Computed values

Q: What does HISS give for a Si vacancy near the interface of HfO2 on Si(001) (1.6 Å into the Si from interface 2, the lower (001) face of Si against HfO2, at a site bonded to 4 Si) (remark: one site in one model; the defect moves or rebonds away from this site; includes a wider rearrangement of the stack; not converged with the cell's size; a charge may be bound only by the small cell; the same calculation in HSE06 missed its lab check)?
A: The +1/-1 trap level above the silicon valence band edge is 1.16 eV.

Task: estimate the TASK result for P on Si's site near the interface of Si4O5N2 on Si(001) (1.6 Å into the amorphous Si4O5N2 from interface 2, at a site bonded to 1 N + 3 O) (remark: one site in one model; one charge is only metastable; includes a wider rearrangement of the stack; the same calculation in HSE06 missed its lab check).
Answer: +1/0 trap level above the silicon valence band edge 1.33 eV, +1/-1 trap level above the silicon valence band edge 1.29 eV and 0/-1 trap level above the silicon valence band edge 1.25 eV

Task: estimate the HISS result for interstitial O near the interfaces of the Si(001)/SiO2/HfO2 stack (0.1 Å into the amorphous SiO2 from interface 2, the first interface of SiO2 with HfO2, bonded to 1 Hf + 1 O + 1 Si at charge 0, bonded to 1 Hf + 1 Si at charge -2) (remark: one site in one model; one charge is only metastable; the defect moves or rebonds away from this site; its depth differs with its charge; the same calculation in HSE06 missed its lab check).
Answer: 0/-2 trap level above the silicon valence band edge -1.31 eV and -1/-2 trap level above the silicon valence band edge -2.30 eV

Task: estimate the TASK result for an O vacancy near the interface of Al2O3 on Si(001) (5.3 Å into the amorphous Al2O3 from interface 2, the lower (001) face of Si against Al2O3, at a site bonded to 3 Al) (remark: one site in one model; one charge is only metastable; includes a wider rearrangement of the stack; not converged with the cell's size; a lower structure may be missing; the same calculation in HSE06 missed its lab check).
Answer: +2/+1 trap level above the silicon valence band edge 1.35 eV

Q: What does HISS give for an N-vacancy center plus extra H in the near-interface region of the Si3N4/Si(001) structure (0.3 Å into the a-Si3N4 from interface 1) (remark: one site in one model; a metastable level in HSE06; the defect moves or rebonds away from this site; includes a wider rearrangement of the stack; its depth differs with its charge; the same calculation in HSE06 missed its lab check)?
A: The +1/0 trap level above the silicon valence band edge is 0.96 eV.

Q: What does HISS give for a Si dangling bond (backed by three Si, a centre of the Pb family) with added OH near the interface of SiO2/Si(001) interface (model 3) (0.9 Å from interface 1 on the Si side) (remark: one site in one model; one charge is only metastable; a lower structure may be missing; the passivant also bonds to other atoms; its rebonding leaves an atom further out short of a bond; its depth differs with its charge; the same calculation in HSE06 missed its lab check)?
A: The +2/+1 trap level above the silicon valence band edge is -0.06 eV.

Task: estimate the TASK result for interstitial H near the interfaces of the Si(001)/SiO2/Hf0.5Zr0.5O2 stack (interface 2, first SiO2/Hf0.5Zr0.5O2 contact, site 0.6 Å inside a-SiO2, coordinated by 1 O at q = +1, by 1 Hf at q = -1) (remark: one site in one model; its depth differs with its charge; the same calculation in HSE06 missed its lab check).
Answer: +1/-1 trap level above the silicon valence band edge 0.04 eV

Q: What does TASK give for V_O near an interface of ZrO2/SiO2/Si(001) (1.8 Å into amorphous ZrO2 from interface 3 (the second SiO2/ZrO2 interface), site bonded to 3 Zr) (remark: one site in one model; one charge is only metastable; the glass itself may hold the carrier; the same calculation in HSE06 missed its lab check)?
A: The +1/0 trap level above the silicon valence band edge is 1.11 eV.

Task: estimate the HISS result for interstitial O near the Si2N2O/Si(001) interface (0.3 Å into the Si from interface 2, bonded to 2 Si at charge 0, bonded to 2 Si at charge -2) (remark: one site in one model; one charge is only metastable; the defect moves or rebonds away from this site; the same calculation in HSE06 missed its lab check).
Answer: 0/-2 trap level above the silicon valence band edge 1.83 eV